## BiSbS3 [C2/m]
EV93 results
mean electron effective mass: 0.28 electron masses